First-principles data

We ran HSE06 on orthorhombic Li$_{2}$MgH$_{4}$ (Cmmm) and found that its calculated E$_{g}$ (direct) is 5.06 eV.
When Ag2ZnSiTe4 (I-4) is calculated with HSE06, the calculated E$_{g}$ (direct) is 1.56 eV.
When monoclinic CuGaOS (P2$_{1}$/c) is calculated with HSE06, the calculated E$_{g}$ (direct) is 1.34 eV.
When orthorhombic Mg$_{2}$GeSiN$_{4}$ (Pmn2$_{1}$) is calculated with HSE06, the calculated E$_{g}$ (direct) is 4.00 eV, the calculated density is 3.85 g/cm^3 and the ΔE vs. competing phases is 54 meV per atom.